Simulation summary

At the rev-vdW-DF2 level, the reaction ScCp3* → Sc(cyclo[CCHCHCHCH])Cp2* + H* on Al/Sc-terminated Al3Sc(111) precovered with 3.4 C2H5 per nm² (2.03 nm² cell) (remark: this method missed its lab check on clean surfaces' barriers; the surface itself rearranges; the layer rearranges into a higher form than its reference, and a lower one may exist) shows an energy of the transition state less that on the clean surface, both relative to the gas of 0.50 eV.